Calculated properties

Al3Os2 (I4/mmm), suspended (101)-oriented film, 0.36 nm in thickness,, 6-layer slab, Al-terminated on both sides, outermost Al–Al interlayer spacing 0.59 Å before relaxation, transport along [010] at 300 K | PBEsol + non-self-consistent spin-orbit coupling on rescaled r2SCAN geometries (remark: not checked against measurements) | conductance per unit width in the ballistic limit (Fermi energy shifted by -0.2 eV): 1.89 G₀/nm | conductance per unit width in the ballistic limit (Fermi energy shifted by -0.1 eV): 2.37 G₀/nm | conductance per unit width in the ballistic limit (Fermi energy shifted by +0.1 eV): 2.05 G₀/nm | conductance per unit width in the ballistic limit (Fermi energy shifted by +0.2 eV): 1.45 G₀/nm
Ge(100)(2×1) with two H atoms per dimer (one on each Ge), etch step (*Ge)GeF3 + HF(g) + NH3(g) → *GeH + GeF4(g) + NH3(g) (HF breaking the last Ge-Ge back bond, with NH3 as the proton's relay; once the site has reacted with 2 HF), 1.28 nm² surface cell | RPBE//r2SCAN+rVV10 (remark: r2SCAN+rVV10 missed its lab check on barriers; a higher saddle may lie on the way; may include the relief of strain in an etched pit; the saddle covers only part of the step) | transition-state energy relative to the adsorbed products: 0.45 eV
alpha-AlF3 (R-3c), Ar at an interstitial site (Ar_i) | r2SCAN with HSE06 band edges (remark: a lower state may be missing; the carriers may be the host's own; a charge may not be stable) | ZPL position for electron capture by a center of charge +1: 9.06 eV | lattice relaxation energy for electron capture by the +1 charge state: 1.50 eV | mean phonon energy Eph for capture of an electron by the +1 charge state: 66 meV | lower bound on the electron–phonon coupling strength (Huang–Rhys S) for electron capture at defect charge +1: 22.7 | configuration-coordinate crossing-point barrier for electron capture by the +1 charge state: 9.49 eV | emission FWHM at 300 K for electron capture in charge state +1: 0.80 eV
glassy SiO_x at x = 1.5 (Si44O66 structural model), one Ar atom | transition-state theory on r2SCAN+rVV10 (remark: not checked against measurements; the glass is a bond-switching model; uncertain by an order of magnitude or more; a real film may be far more permeable; in some cells the top is approximate, as no saddle converged) | base-10 logarithm of the dilute-gas permeability P in mol/(m s Pa) at 25 °C, median across 5 cells: -35.9 | base-10 logarithm of the dilute-gas permeability P in mol/(m s Pa) at 200 °C, median across 5 cells: -27.9 | base-10 logarithm of the dilute-gas permeability P in mol/(m s Pa) at 400 °C, median across 5 cells: -23.9 | base-10 logarithm of the dilute-gas permeability P in mol/(m s Pa) at 900 °C, median across 5 cells: -19.7